Calculated properties

GGA-PBE gives ordered Sc0.6Al0.4N (space group I4/mmm) a D_calc of 4.114 g/cm3, an average nearest-neighbour interatomic distance of 2.122 Å, an a-axis lattice constant of 3.100 Å, a c lattice constant of 21.75 Å and an average nearest-neighbor distance at the 6-coordinate Al site of 2.169 Å.

GGA-PBEsol gives NiPd (space group R-3m) a D_calc of 10.76 g/cm3, an average nearest-neighbour interatomic distance of 2.589 Å, an a-axis lattice constant of 2.655 Å, a c lattice constant of 12.52 Å and an average nearest-neighbor distance at the 12-coordinate Pd site of 2.622 Å.

GGA-PBEsol predicts that Cd1 Hg3 Mg2 O6 (space group R3) has a D_calc of 7.876 g/cm3, an average nearest-neighbour interatomic distance of 2.064 Å, an a-axis lattice constant of 5.981 Å, a c lattice constant of 17.54 Å and an average nearest-neighbor distance at the 4-coordinate Hg site of 2.242 Å.

GGA-PBEsol predicts that Fe1 Nb1 O6 Pb2 (space group Pmm2) (antiferromagnetic order between adjacent (010) planes) has a D_calc of 8.090 g/cm3 and an average nearest-neighbour interatomic distance of 1.982 Å. In the lab, PbNb0.5Fe0.5O3 (alloy, rhombohedral perovskite, R3m) shows a density of 8.47 g/cm³ (ceramic, 298 K, X-ray density, X-ray diffraction).

GGA-PBE predicts that CsCl-type MgLa ((001)-plane biaxial strain: -2%) has a D_calc of 4.432 g/cm3, an average nearest-neighbour interatomic distance of 3.413 Å, a smallest first-neighbour distance of magnesium of 3.413 Å, a longest Mg bond length in the first coordination shell of 3.413 Å and an εzz (z normal to the (001) plane) of 2.433 %.

GGA-PBEsol gives Br1 Hg2 P1 (space group R3m) a D_calc of 7.270 g/cm3, an average nearest-neighbour interatomic distance of 2.556 Å, an a-axis lattice constant of 4.300 Å, a c lattice constant of 21.92 Å and an average nearest-neighbor distance at the 4-coordinate Br site of 2.969 Å.

GGA-PBE predicts that rock-salt LaS has a D_calc of 5.592 g/cm3, an average nearest-neighbour interatomic distance of 2.939 Å, an a-axis lattice constant of 5.878 Å and an average nearest-neighbor distance at the 6-coordinate S site of 2.939 Å. Measurements on it find a density of 5.61 g/cm³ (cubic, 298 K) and a = 5.85 Å.

r²SCAN predicts that Al5 Nb1 (space group P6_322) has a D_calc of 3.948 g/cm3, an average nearest-neighbour interatomic distance of 2.785 Å, an a-axis lattice constant of 4.971 Å, a c lattice constant of 8.958 Å and an average nearest-neighbor distance at the 12-coordinate Nb site of 2.827 Å.

GGA-PBEsol predicts that ZnIn2Se4 (space group I-4) has a D_calc of 5.483 g/cm3, an average nearest-neighbour interatomic distance of 2.501 Å, an a-axis lattice constant of 5.676 Å, a c lattice constant of 11.48 Å and an average nearest-neighbor distance at the 3-coordinate Se site of 2.556 Å. As measured, ZnIn2Se4 (I-4) has a density of 5.44 g/cm³ (defect chalcopyrite) and a = 5.711, c = 11.42 Å (defect chalcopyrite, 298 K).

GGA-PBEsol gives L12 Fe3Pt (-1% strain applied along the [001] axis) a D_calc of 12.22 g/cm3, an average nearest-neighbour interatomic distance of 2.586 Å, a smallest first-neighbour distance of platinum of 2.586 Å, a longest Pt bond length in the first coordination shell of 2.605 Å and a strain averaged over the two transverse directions of 0.466 %.

r²SCAN gives O7 S1 Si2 Zr2 (space group Cm) a D_calc of 4.287 g/cm3, an average nearest-neighbour interatomic distance of 1.747 Å, an a-axis lattice constant of 9.301 Å, a c lattice constant of 6.099 Å, a β (conventional cell) of 127.7 ° and a mean radius of the first coordination shell around the zirconium site of 2.259 Å.

r²SCAN gives Ge1 Mo1 Si3 Ti1 (space group Amm2) a D_calc of 5.894 g/cm3, an average nearest-neighbour interatomic distance of 2.629 Å, an a-axis lattice constant of 4.581 Å, a lattice parameter b of 4.598 Å, a c lattice constant of 8.043 Å and an average nearest-neighbor distance at the 10-coordinate Ti site of 2.656 Å.